DFT results

With r2SCAN+rVV10 with HSE06 band edges, we obtain for a bilayer with ZnPS₃ on top of SnS₂ (remark: this method failed a lab check: barrier for holes) a valence band offset Ev(SnS₂) − Ev(ZnPS₃) of -0.639 eV. Calculations on a bilayer with CdBr₂ on top of SbI₃ with r2SCAN+rVV10 with HSE06 band edges (remark: this method failed a lab check: barrier for holes) yield a valence band offset Ev(SbI₃) − Ev(CdBr₂) of 1.46 eV. Calculations on a bilayer with LaOCl on top of arsenene with r2SCAN+rVV10 with HSE06 band edges (remark: this method failed a lab check: barrier for holes) yield a valence band offset Ev(arsenene) − Ev(LaOCl) of 2.40 eV. With r2SCAN+rVV10 with HSE06 band edges, we obtain for a bilayer with CdI₂ on top of HfSe₂ (remark: this method failed a lab check: barrier for holes) a valence band offset Ev(HfSe₂) − Ev(CdI₂) of 0.798 eV.